We ran PBEsol+D3(BJ) on tetragonal Mg₅STe₄ [I-4m2] and found that its hole conductivity effective mass (directional harmonic mean) is 0.493 m₀, its modulus of rigidity (Hill average) is 11.28 GPa, its E_VRH is 31.08 GPa, its stiffness matrix element C11 is 64.99 GPa and its stiffness matrix element C12 is 33.11 GPa. When tetragonal KHI₂ [I4/mcm] is calculated with PBEsol+D3(BJ), the bulk modulus K is 15 GPa. When tetragonal KLiMgTe₂ [I-4m2] is calculated with GGA-PBEsol, the lowest zone-centre optic mode frequency (negative when imaginary) is 61.40 cm⁻¹, the average high-frequency dielectric constant is 5.159, the static refractive index n(0) averaged over directions is 2.271 and the optical birefringence (extraordinary minus ordinary) is -0.047. When monoclinic LaInSe₃ [P2₁/m] is calculated with GGA-PBEsol (remark: without LO-TO splitting), the ω_max(Γ) is 197 cm⁻¹.